Computed values

Compound; Space group; System; Method; Remark; Harmonic average of the effective mass of holes over crystal directions [m_e]
monoclinic Ca4SnPbO8; #10; -; DFT-PBE; doubtful; 2.483
monoclinic HfSn4S10; #12; 2D sheet, 2 layers thick; r2SCAN+rVV10; doubtful: the k-mesh, or the interpolation on it, may be too coarse; 2.096